Simulation summary

| compound | space group | system | functional | result |
|---|---|---|---|---|
| hexagonal La2O3 | P-3m1 | Si on La's site next to a vacancy of La, charge -2, C1 but nearly Cs symmetry | r²SCAN | average Si–O bond length over 4 bonds to the defect Si 1.656 Å; total spin magnetic moment 0 μ_B |
| monoclinic zirconium(IV) oxide | - | complex of silicon incorporated on the zirconium sublattice and lanthanum incorporated on the zirconium sublattice (SiZr–LaZr), q = -1, point group C1 | HSE06 at r2SCAN's lattice | average Si–O bond length over 4 bonds to the defect Si 1.654 Å |